Relaxed structures from a DFT study of these cases:
- the reaction In(OH)2* + F* + H2O(g) → In(OH)3* + HF(g) at a top In atom (originally bonded to 3 O and 3 F) on fluorinated bixbyite In2O3(111), with 3.4 F per nm²
- the reaction In(OH)3* → In vacancy + In(OH)3(g) at a top In atom (originally bonded to 3 O and 3 F) on fluorinated bixbyite In2O3(111), with 3.4 F per nm²
- the reaction In* + 3 F* → In vacancy + InF3(g) at a top In atom (originally bonded to 3 O and 3 F) on fluorinated bixbyite In2O3(111), with 3.4 F per nm²
- the reaction In* + 3 F* + 3 H2O(g) → In vacancy + In(OH)3(g) + 3 HF(g) at a top In atom (originally bonded to 3 O and 3 F) on fluorinated bixbyite In2O3(111), with 3.4 F per nm²
- a top In atom (originally bonded to 3 O and 3 F) carrying 2 OH (the surface has 2 F fewer) on fluorinated bixbyite In2O3(111), with 3.4 F per nm²
- a top In atom (originally bonded to 3 O and 3 F) carrying 3 OH (the surface has 3 F fewer) on fluorinated bixbyite In2O3(111), with 3.4 F per nm²

They can include metastable forms and reference structures, such as a clean host or a free molecule. Learned potentials proposed many of the starting structures, and made any amorphous part.

A slab (9 F, 3 H, 48 In and 69 O atoms), relaxed in r2SCAN+rVV10 with the first 43 atoms held:
129
Lattice="14.3236 0 0 -7.1618 12.4046 0 0 0 27.5" pbc="T T F"
F 4.151 0.143 6.001
F 12.12 3.526 6
F 5.206 8.733 6
F -0.077 6.39 6.285
F 1.662 9.144 6.285
F -1.592 9.274 6.285
O 3.451 6.006 6.653
O -3.689 6.41 6.653
O 0.23 12.391 6.653
O 8.844 3.03 6.839
O 5.36 3.228 6.839
O 7.274 6.145 6.839
O 10.521 0.148 6.889
O 2.026 3.216 6.889
O 8.93 9.039 6.889
In -1.907 5.341 7.19
In 3.485 8.084 7.189
In -1.586 11.382 7.19
In 3.672 1.929 7.34
In 7.034 1.99 7.258
In 10.812 2.217 7.339
In 9.079 5.097 7.258
In 5.366 5.315 7.258
In 6.993 8.256 7.339
In -0.003 8.269 7.433
In 1.715 5.209 7.535
In -3.512 8.311 7.535
In 1.789 11.287 7.535
In 0.351 2.24 7.654
In -5.401 10.977 7.653
In 5.042 11.591 7.654
O 1.878 0.639 7.798
O 12.827 1.309 7.797
O 6.772 10.455 7.797
O -0.246 4.362 8.107
O 3.502 10.012 8.106
O -3.265 10.432 8.107
O 5.278 0.785 8.201
O 11.001 4.179 8.202
O 5.2 7.438 8.201
O -1.668 7.31 8.318
O 1.661 7.307 8.317
O -0.001 10.191 8.318
O 7.311 2.245 9.332
O 5.447 4.947 9.332
O 8.72 5.21 9.332
O 10.554 1.844 9.539
O 3.478 2.339 9.539
O 7.445 8.219 9.539
O 1.937 4.874 9.705
O -3.913 8.286 9.705
O 1.968 11.647 9.705
O 0.29 2.022 9.83
O -5.559 11.138 9.83
O 5.261 11.646 9.83
In 2.054 0.868 10.161
In 5.417 1.286 10.211
In 12.54 1.346 10.162
In 10.497 4.049 10.21
In 5.564 7.068 10.21
In 6.884 10.189 10.161
In -0.002 4.139 10.307
In -3.58 10.334 10.306
In 3.574 10.334 10.306
In 7.159 4.134 10.368
In 8.758 1.204 10.469
In 3.823 4.214 10.468
In 1.783 6.919 10.468
In 8.897 6.984 10.469
In -2.065 7.398 10.467
In 0.274 10.49 10.468
O -0.298 6.255 10.781
O 1.889 9.021 10.781
O -1.6 9.531 10.781
O -1.929 3.391 10.94
O 5.186 9.04 10.939
O -3.265 12.377 10.939
O 6.876 0.046 11.131
O 10.841 5.933 11.131
O 3.761 6.423 11.131
O 5.598 3.042 11.383
O 8.886 3.328 11.384
O 6.995 6.033 11.383
O 12.656 0.941 12.3
O 1.645 0.97 12.301
O 7.175 10.492 12.301
O 9.122 0.848 12.475
O 0.266 3.947 12.487
O 3.333 4.078 12.475
O 9.024 7.476 12.476
O -3.879 10.198 12.487
O 3.607 10.662 12.488
O 1.49 6.97 12.826
O -1.874 7.625 12.827
O 0.376 10.211 12.827
In -0.353 6.031 12.961
In 2.111 9.085 12.961
In -1.767 9.691 12.961
In -1.691 3.05 13.106
In 5.361 9.415 13.105
In -3.678 12.341 13.106
In 14.32 -0.001 13.218
In 7.326 0.008 13.323
In 3.504 6.053 13.322
In 10.649 6.34 13.323
In 10.84 0.176 13.443
In 1.891 2.926 13.443
In 8.747 9.301 13.443
In 8.963 2.954 13.463
In 5.237 3.162 13.462
In 7.279 6.286 13.462
O -2.014 5.051 13.76
O 3.79 8.135 13.76
O -1.784 11.62 13.76
O 7.053 2.114 13.884
O 8.962 5.052 13.884
O 5.464 5.236 13.885
O 3.666 1.839 14.021
O 10.894 2.257 14.021
O 6.917 8.307 14.021
O 0.043 1.948 14.394
O -5.501 11.388 14.395
O 5.448 11.473 14.395
F 2.176 4.755 14.657
F -4.135 8.142 14.658
F 1.95 11.912 14.657
H -0.074 1.972 15.351
H 5.486 11.363 15.352
H -5.423 11.476 15.351

A slab (9 F, 3 H, 48 In and 69 O atoms), relaxed in r2SCAN+rVV10 with the first 43 atoms held:
129
Lattice="14.3236 0 0 -7.1618 12.4046 0 0 0 27.5" pbc="T T F"
F 4.151 0.143 6.001
F 12.12 3.526 6
F 5.206 8.733 6
F -0.077 6.39 6.285
F 1.662 9.144 6.285
F -1.592 9.274 6.285
O 3.451 6.006 6.653
O -3.689 6.41 6.653
O 0.23 12.391 6.653
O 8.844 3.03 6.839
O 5.36 3.228 6.839
O 7.274 6.145 6.839
O 10.521 0.148 6.889
O 2.026 3.216 6.889
O 8.93 9.039 6.889
In -1.907 5.341 7.19
In 3.485 8.084 7.189
In -1.586 11.382 7.19
In 3.672 1.929 7.34
In 7.034 1.99 7.258
In 10.812 2.217 7.339
In 9.079 5.097 7.258
In 5.366 5.315 7.258
In 6.993 8.256 7.339
In -0.003 8.269 7.433
In 1.715 5.209 7.535
In -3.512 8.311 7.535
In 1.789 11.287 7.535
In 0.351 2.24 7.654
In -5.401 10.977 7.653
In 5.042 11.591 7.654
O 1.878 0.639 7.798
O 12.827 1.309 7.797
O 6.772 10.455 7.797
O -0.246 4.362 8.107
O 3.502 10.012 8.106
O -3.265 10.432 8.107
O 5.278 0.785 8.201
O 11.001 4.179 8.202
O 5.2 7.438 8.201
O -1.668 7.31 8.318
O 1.661 7.307 8.317
O -0.001 10.191 8.318
O 7.311 2.245 9.332
O 5.447 4.948 9.332
O 8.72 5.21 9.332
O 10.554 1.844 9.539
O 3.478 2.339 9.539
O 7.445 8.219 9.539
O 1.937 4.874 9.705
O -3.913 8.287 9.706
O 1.968 11.647 9.705
O 0.29 2.022 9.83
O -5.559 11.139 9.83
O 5.261 11.646 9.83
In 2.053 0.868 10.162
In 5.416 1.286 10.21
In 12.54 1.346 10.162
In 10.497 4.049 10.21
In 5.564 7.068 10.21
In 6.884 10.189 10.161
In -0.002 4.139 10.307
In -3.58 10.334 10.307
In 3.574 10.334 10.306
In 7.159 4.134 10.368
In 8.758 1.204 10.468
In 3.823 4.214 10.468
In 1.783 6.919 10.467
In 8.897 6.984 10.469
In -2.064 7.398 10.468
In 0.274 10.49 10.468
O -0.297 6.255 10.781
O 1.889 9.021 10.781
O -1.6 9.532 10.781
O -1.929 3.39 10.94
O 5.186 9.041 10.939
O -3.265 12.377 10.939
O 6.876 0.046 11.131
O 10.841 5.933 11.131
O 3.761 6.424 11.131
O 5.598 3.042 11.383
O 8.886 3.328 11.383
O 6.994 6.033 11.383
O 12.657 0.941 12.301
O 1.645 0.97 12.301
O 7.176 10.492 12.301
O 9.121 0.848 12.475
O 0.265 3.947 12.487
O 3.332 4.079 12.475
O 9.024 7.477 12.475
O -3.879 10.198 12.488
O 3.606 10.662 12.487
O 1.491 6.971 12.827
O -1.873 7.626 12.827
O 0.376 10.211 12.827
In -0.352 6.031 12.962
In 2.111 9.085 12.961
In -1.766 9.691 12.962
In -1.691 3.051 13.106
In 5.361 9.416 13.106
In -3.677 12.341 13.106
In 14.321 -0.001 13.219
In 7.326 0.009 13.323
In 3.504 6.053 13.322
In 10.649 6.341 13.323
In 10.84 0.176 13.443
In 1.891 2.926 13.443
In 8.747 9.301 13.443
In 8.963 2.955 13.462
In 5.236 3.162 13.462
In 7.279 6.286 13.463
O -2.014 5.051 13.76
O 3.79 8.136 13.76
O -1.783 11.621 13.76
O 7.053 2.114 13.884
O 8.962 5.053 13.884
O 5.463 5.236 13.885
O 3.667 1.839 14.021
O 10.894 2.257 14.021
O 6.918 8.307 14.021
O 0.044 1.948 14.395
O -5.501 11.389 14.395
O 5.448 11.47 14.395
F 2.176 4.754 14.658
F -4.135 8.138 14.658
F 1.95 11.914 14.658
H -0.071 1.972 15.351
H 5.485 11.358 15.351
H -5.422 11.476 15.352

A molecule (3 H, 1 In and 3 O atoms), relaxed in r2SCAN+rVV10:
7
pbc="F F F"
In 0 -0.002 0
O -0.59 -0.29 1.868
H -1.343 0.264 2.093
O 1.541 -1.014 -0.722
H 1.913 -1.612 -0.066
O -0.954 1.301 -1.147
H -0.567 1.352 -2.026

A molecule (3 H, 1 In and 3 O atoms), relaxed in r2SCAN+rVV10:
7
pbc="F F F"
In 0.106 -0.182 -0.096
O -1.212 -0.568 -1.523
H -1.951 0.046 -1.51
O 1.699 -1.339 0.027
H 2.268 -1.066 0.752
O -0.056 1.292 1.232
H -0.853 1.817 1.118
